Simulation summary

| crystal | system | theory | remark | result |
|---|---|---|---|---|
| H-terminated Ge(100)-(2×1) (one H per dimer atom) | etch step (*Ge)2(*GeH)GeBr + H2O(g) → (*Ge)2GeBr(OH) + *GeH2 (H2O breaking the Ge-Ge dimer bond), supercell cross-section 1.28 nm² | HSE06-D3(BJ)//r2SCAN+rVV10 with a ωB97M-V cluster correction | r2SCAN+rVV10 missed its lab check on barriers | activation barrier (from the adsorbed state) 1.43 eV; transition-state energy (relative to the separated reactants) 1.18 eV; reverse barrier 1.25 eV; overall barrier (largest rise from any state to a later one) 1.43 eV |
| pristine Pt(111) surface | reaction Me* + H* → CH4 (ligand's removal by adsorbed hydrogen; following CH4 → Me* + H*), periodic surface cell, 1.07 nm² | RPBE//r2SCAN+rVV10 | not checked against measurements; its electronic state is in doubt | activation barrier 0.78 eV; reverse barrier (from the adsorbed products) 0.97 eV |
| amorphous SiO2 with 1.4 × 10¹⁴ free OH groups/cm² | etch step (*O)3SiF + HF(g) → (*O)2SiF2 + *OH (HF breaking the Si-O back bond, with a neighbouring group of the surface as the proton's relay), at the Si atom initially bonded to one F (1.58 Å) and three O (1.63, 1.63, 1.65 Å), 1.63 Å bond cleaved, 1.45 nm² surface cell | r2SCAN+rVV10 | this method missed its lab check on barriers; one patch of a glass that a learned potential made; one site of one small amorphous model; other bonds change too; the surface is metastable, as it has a lower form | activation barrier (from the adsorbed state) 1.67 eV; transition-state energy (relative to the separated reactants) 1.04 eV; reverse barrier 2.36 eV |
| otherwise clean GaAs(110) surface | reaction H* + H* → H2(g) (recombinative desorption) at two bonded surface atoms (Ga-H and P-H), periodic surface cell, 1.35 nm² | rev-vdW-DF2//r2SCAN+rVV10 | r2SCAN+rVV10 missed its lab check on barriers; a higher saddle may lie on the way | activation barrier 1.63 eV; reverse barrier (from the adsorbed products) 1.33 eV |
| amorphous Ta2O5 with an areal OH density of 4.7 groups/nm² | reaction O-H* + O-Ti(OiPr)3* → (O)2Ti(OiPr)2* + iPrOH (later ligand exchange; following O-H* + Ti(OiPr)4 → O-Ti(OiPr)3* + iPrOH; the grafted Ti is bonded to two O and one OH of the surface), periodic surface cell, 1.27 nm² | r2SCAN+rVV10 | this method missed its lab check on barriers; one patch of a glass that a learned potential made | activation barrier (from the start of the path) 0.19 eV; reverse barrier (from the adsorbed products) 0.14 eV |
| otherwise H-passivated Si(110) surface | reaction SiH3Cl(g) → SiH3* + Cl* (dissociative adsorption) at two top atoms that face each other across a trough (bare Si and bare Si), periodic surface cell, 1.25 nm² | rev-vdW-DF2//r2SCAN+rVV10 | r2SCAN+rVV10 missed its lab check on barriers | activation barrier (from the adsorbed state) 0.22 eV; transition-state energy (relative to the separated reactants) -0.02 eV; reverse barrier 2.33 eV; overall barrier (largest rise from any state to a later one) 0.22 eV |
| a-Al2O3 surface, F surface density 7.2 nm⁻² | ligand transfer F* + GaCl3 → Cl* + GaFCl2, which hands Cl to a top Al atom (originally bonded to 2 O and 2 F), 1.11 nm^2 surface supercell | RPBE//r2SCAN+rVV10 | r2SCAN+rVV10 missed its lab check on barriers; a higher saddle may lie on the way; a lower path may exist; one patch of a glass that a learned potential made; the surface is metastable, as it has a lower form | activation barrier (from the adsorbed state) 1.00 eV; transition-state energy (relative to the separated reactants) 0.59 eV; reverse barrier (from the adsorbed products) 0.03 eV; overall barrier (largest rise from any state to a later one, desorption included) 1.02 eV |
| β-phase Si3N4 (0001) surface functionalized with chlorine at 6.0 atoms/nm² and NH at 6.0 groups/nm² | etch step (*N)SiCl3 + HCl(g) → *NH + SiCl4(g) (HCl breaking the last Si-N back bond; once the site has reacted with 2 HCl), supercell cross-section 1.50 nm² | HSE06-D3(BJ)//r2SCAN+rVV10 | r2SCAN+rVV10 missed its lab check on barriers; includes the strain of a crowded layer | activation barrier (from the adsorbed state) 1.38 eV; transition-state energy (relative to the separated reactants) 1.20 eV; reverse barrier (from the adsorbed products) 2.66 eV; overall barrier (largest rise from any state to a later one, desorption included) 1.38 eV |